With PBEsol, we obtain for Cl substituting for N in InN [F-43m] (1 in 16) (remark: doubtful) a total magnetic moment per cell of 0.368 μB and a maximum site-projected spin moment of 0.013 μB.

Calculations on orthorhombic ordered In<sub>0.6</sub>Al<sub>0.2</sub>Ga<sub>0.2</sub>P [C222<sub>1</sub>, no. 20] with LDA (remark: doubtful: it includes the strain energy of another functional's geometry) yield an E<sub>f</sub> of -0.31 eV per atom.

Calculations on hexagonal MoN [P6<sub>3</sub>/mmc, no. 194] with vdW-DF3-opt1 yield a DOS near E<sub>F</sub> (about ±0.4 eV) of 0.422 states/eV per atom.

With HSE06, we obtain for Sb<sub>Ge</sub> (next to 2 Ge and 2 Sn) in tetragonal ordered Sn<sub>0.5</sub>Ge<sub>0.5</sub> [P-4m2, no. 115] (substitution level 1/16) a DOS near E<sub>F</sub> (about ±0.4 eV) of 0.124 states/eV per atom.

With PBEsol, we obtain for As<sub>S</sub> in monoclinic ordered Mg<sub>0.5</sub>Cd<sub>0.5</sub>S<sub>0.25</sub>Te<sub>0.75</sub> [Pm, no. 6] (substitution level 1/4) a substitution energy E<sub>sub</sub> of 2.34 eV.

Calculations on Co<sub>Ge</sub><sup>0</sup> in tetragonal IrCoLaGe<sub>2</sub> [I-4m2, no. 119] (25-atom supercell, elemental reference states) with PBEsol yield an energy of formation of 1.75 eV.

With PBEsol, we obtain for tetragonal SnPbSe<sub>2</sub> [P4/nmm, no. 129] a calculated energy gap of 0.00 eV.

With PBE0, we obtain for monoclinic ZnCdGeO<sub>4</sub> [Cm, no. 8] a calculated widest band gap in the vicinity of the Fermi level of 2.905 eV and a calculated energy gap between occupied and unoccupied states of 2.905 eV.

With rVV10, we obtain for a vanadium substitutional on Sb (3-fold site) in stibnite Sb<sub>2</sub>S<sub>3</sub> (6.25% V doping) a total magnetic moment per cell of 2 μB and a maximum site-projected spin moment of 1.755 μB.

With B1WC, we obtain for triclinic Ga<sub>4</sub>Al<sub>2</sub>AsP<sub>5</sub> [P1, no. 1] an absorption edge at α = 10 μm⁻¹ of 3.467 eV, a spectral reflectance at 589 nm of 26.71 %, a 589 nm refractive index of 3.139, an optical constant k at λ = 589 nm of 0.000, a 193 nm refractive index of 2.073 and an optical constant k at λ = 193 nm of 3.115.

With PET-OMat-S (machine-learned potential), we obtain for SrInAlTe4 [P4/nbm] a second-order elastic constant C<sub>44</sub> of 11.09 GPa, a Voigt-Reuss-Hill Poisson ratio ν<sub>VRH</sub> of 0.266, a polycrystalline longitudinal sound velocity of 2.744 km/s, a S-wave velocity of the polycrystalline material of 1.550 km/s and a Debye temperature Θ<sub>D</sub> from the average sound velocity of 155.0 K.

Calculations on the orthorhombic NiPuC<sub>2</sub> (010) surface [Amm2, no. 38] (thickness t = 9.0 Å) with PET-OMat-S (machine-learned potential) yield a surface energy per unit area of 1.86 J m⁻².

Calculations on tetragonal NbGa<sub>2</sub>PO<sub>8</sub> [P-4, no. 81] with HSE06 yield a lattice constant a of 5.326 Å, a unit-cell parameter c of 7.988 Å, a ρ<sub>calc</sub> of 2.867 g cm⁻³, a mean NN distance of 1.694 Å and a mean bond length at the Nb site for 4-fold coordination of 1.822 Å.

With rMS-RPBEl, we obtain for Rb<sub>Ra</sub> in monoclinic RaAs<sub>3</sub> [C2/m, no. 12] (substitution level 1/8) a DOS near E<sub>F</sub> (about ±0.4 eV) of 0.125 states/eV per atom.

Calculations on NiAuSn4 [P4/mmm] with PBEsol yield a DOS near E<sub>F</sub> (about ±0.4 eV) of 0.456 states/eV per atom, a G<sub>VRH</sub> of 15.68 GPa, an aggregate Young's modulus Y (VRH) of 44.35 GPa, a second-order elastic constant C<sub>11</sub> of 116.5 GPa, a second-order elastic constant C<sub>12</sub> of 77.80 GPa and a second-order elastic constant C<sub>13</sub> of 62.67 GPa.

With PET-MAD-S 1.6 (machine-learned potential), we obtain for Va<sub>Sb</sub><sup>0</sup> (site 3 of 3) in monoclinic SnPt<sub>2</sub>Sb<sub>3</sub> [Pm, no. 6] (24-atom supercell, elemental reference states) an energy of formation of 2.79 eV.

Calculations on tetragonal ordered Ba<sub>0.5</sub>Sr<sub>0.5</sub> [I4<sub>1</sub>/amd, no. 141] with WC yield an E<sub>f</sub> of -0.03 eV per atom.

With rSCAN, we obtain for Va<sub>N</sub><sup>0</sup> (4-fold site) in trigonal Al<sub>3</sub>NP<sub>2</sub> [P3m1, no. 156] (36-atom supercell) (remark: doubtful: the moment doesn't fit the electron count, so bands are partly filled on this k-mesh) a total magnetic moment per cell of 0.875 μB and a maximum site-projected spin moment of 0.047 μB.

Calculations on trigonal Al<sub>2</sub>TiSrBa<sub>2</sub>O<sub>9</sub> [P-3m1, no. 164] with r²SCAN yield a cell volume per atom of 11.9 Å³/atom.

With r²SCAN+D4, we obtain for the tetragonal CdSiP<sub>2</sub> (110) surface [I-42d, no. 122] (thickness t = 10.0 Å) (remark: doubtful: it includes the strain energy of another functional's geometry) a surface energy per unit area of 0.93 J m⁻².

Calculations on Sn<sub>Ge</sub><sup>0</sup> (next to 4 Sn) in triclinic Si<sub>7</sub>Ge<sub>3</sub>Sn<sub>4</sub> [P1, no. 1] (28-atom supercell) with r²SCAN yield a mean radial displacement of the defect's first coordination shell (positive outward) of 0.132 Å and a maximum atomic displacement in the host lattice of 0.176 Å.

With r²SCAN+SOC, we obtain for a neutral Cu vacancy (9-fold site) in AgCu2Al [P4mm] (32-atom cell) a DOS near E<sub>F</sub> (about ±0.4 eV) of 0.265 states/eV per atom.

Calculations on the (110) surface of Ni4ZnAl3 [P4/mmm] (8.1 Å film) with SG4 (remark: doubtful: it includes the strain energy of another functional's geometry) yield a surface energy per unit area of 1.89 J m⁻².

With optB88-vdW, we obtain for monoclinic Nb<sub>2</sub>CuSe<sub>6</sub> [C2/m, no. 12] (remark: doubtful: it includes the strain energy of another functional's geometry) an E<sub>f</sub> of -0.59 eV per atom.